KTl2Ag3S3 [P21/m]; r2SCAN+rVV10; total magnetic moment per atom: 0.0 μ_B/atom